DFT results

At the PET-OMAD-S (machine-learned potential) level, tetragonal CLaSi2Ti2 (P4/mmm) shows an average volume per atom of 16.5 Å^3/atom. According to DFT (r2SCAN), orthorhombic CSn3 (Imm2) has an average volume per atom of 26.1 Å^3/atom. At the DFT (r2SCAN) level, tetragonal Pt4Ru (I4/m) shows an average volume per atom of 14.9 Å^3/atom. According to hybrid DFT (HSE06), tetragonal HgPd3 (I4/mmm) has an average volume per atom of 16.2 Å^3/atom. At the DFT (LDA) level, CaPb2Te3 (Immm) shows an average volume per atom of 31.7 Å^3/atom. According to DFT (r2SCAN), cubic FeIn2Mn (Fm-3m) has an average volume per atom of 17.2 Å^3/atom. At the MACE-MPA-0 (machine-learned potential) level, triclinic Ag2S2SeSiTeZn (P1) shows an average volume per atom of 24.4 Å^3/atom. According to rVV10, monoclinic BiI6Rh (C2) (-0.75% uniaxial strain along [100]) has an average volume per atom of 38.6 Å^3/atom. At the hybrid DFT (HSE06) level, tetragonal La2RuSe (P4/mmm) shows an average volume per atom of 26.7 Å^3/atom. According to DFT (LDA), Cd2Zn2SSe3 (P3m1) has an average volume per atom of 23.5 Å^3/atom. According to PET-OMat-S (machine-learned potential), orthorhombic Al2AsGa3Sb4 (Imm2) has an average volume per atom of 28.8 Å^3/atom. According to hybrid DFT (HSE06), tetragonal Sc2ZnZr3 (P4/mmm) has an average volume per atom of 22.2 Å^3/atom.